When MgO2Zn [Pmc21] is calculated with r²SCAN, the Frohlich binding (hole) is 308 meV and the Frohlich binding (electron) is 86 meV.